Simulation summary

binary-encounter-Bethe (BEB) theory on Hartree-Fock orbitals with an ωB97M-V threshold run on gaseous Ga(iPr), name: isopropylgallium (remark: not checked against measurements) finished: total EI cross section (50 eV) = 11.5 Å², total EI cross section (70 eV) = 12.0 Å², total EI cross section (100 eV) = 11.5 Å², total EI cross section (200 eV) = 9.06 Å², total EI cross section (500 eV) = 5.41 Å², total EI cross section (1000 eV) = 3.35 Å²
r²SCAN run on interfacial Al at coincident Ru(0001)/TaN(0001) (WC type, Ta-terminated), Γ = 1/1.01 atoms/nm², 16:13 interface supercell, twisted by 13.9°, TaN lattice strained 2.2% and 2.2% (remark: this method missed its lab check; an idealized interface, with no sites tried inside the TaN; the host has moments that may be an artifact; the conductor would break within itself first) finished: Rice-Wang change in work of separation per solute atom, solute on the Ru fracture surface (negative if embrittling) = -0.76 eV, ΔW_sep (solute on the Ru fracture surface) = -0.12 J m⁻²
r2SCAN+rVV10 run on bare Rh(111), reaction F* + BF2* → BF3 (ligand's removal by a reducing agent's fragment; following BF3 → BF2* + F*; the grafted B is bonded to two Rh of the surface), 0.99 nm² cell (remark: r2SCAN+rVV10's magnetism here may be an artefact) finished: Bader charge of the reacting B atom at the transition state = 1.89 e, Bader charge of the reacting F atom at the transition state = -0.67 e
r2SCAN on HSE06 geometries run on alpha-Al2O3, O-site N complexed with O-site N, charge +2, spin 1, about C1 symmetry, nucleus: N with 1 N at 1.28 Å and 3 Al at 2.01 to 2.12 Å, part of the defect, 1.28 Å from the atom with the most spin finished: quadrupolar coupling constant CQ for nitrogen-14 = -1.69 MHz, Voronoi spin population of the atom = 0.780 electrons